Crystal  Symmetry  Functional  Result
tetragonal SnIn2Ba5  I4/mcm  DFT-r2SCAN  net spin moment (with spin-orbit coupling) 1.52 μB per formula unit
tetragonal AlGaZnS4  I-4  DFT-r2SCAN  mean Bader basin volume (Zn) 13.2 Å³; mean Bader basin volume (Ga) 12.3 Å³; mean Bader basin volume (Al) 5.3 Å³; mean Bader basin volume (S) 28.9 Å³
orthorhombic Zn2AgMg8  Immm  DFT-r2SCAN  elastic constant (C44) 41.7 GPa; elastic constant (C55) 25.8 GPa; elastic constant (C66) 45.6 GPa
Y3GaAl3  Imm2  DFT-r2SCAN  calculated band gap 0.00 eV